Calculated properties

With r2SCAN, we obtain for an In atom (neighbours O at 2.08, 2.11, 2.21, 2.23 and 2.43 Å; H at 1.87 Å; nearest metal In at 3.11 Å; 1.87 Å from the defect) at interstitial H (charge -1; as H on metal; nearest metals In at 1.9 Å, In at 2.2 Å, In at 2.6 Å, In at 3.2 Å and In at 3.3 Å) in amorphous In-Ga-Zn-O (In:Ga:Zn = 10:1:1) (remark: not checked against measurements; a learned potential made the glass; usually not the lowest form at this charge; without the cell's charged background, about 0.2 eV higher per unit of positive charge; with the core hole its sign may differ) an initial-state In 1s binding-energy shift (relative to its element's mean in the defect-free film) of -0.04 eV and an initial-state In 1s binding-energy shift (relative to the same atom without the defect) of 0.15 eV.
With r2SCAN, we obtain for an In atom (bonded to 6 O; 3.40 Å from the defect) at an O vacancy holding two H (charge +2; as one H on metal and a hydroxyl; the missing O was bonded to 3 Ga; nearest metals Ga at 1.6 Å, Ga at 2.1 Å, Ga at 2.7 Å, Ga at 2.9 Å and In at 3.4 Å) in amorphous InGaZnO4 (cooled at 3 K/ps) (remark: not checked against measurements; a learned potential made the glass; includes a lasting rearrangement of the glass; without the cell's charged background, about 0.2 eV higher per unit of positive charge; with the core hole its sign may differ) an initial-state In 1s binding-energy shift (relative to its element's mean in the defect-free film) of -0.08 eV and an initial-state In 1s binding-energy shift (relative to the same atom without the defect) of 0.18 eV.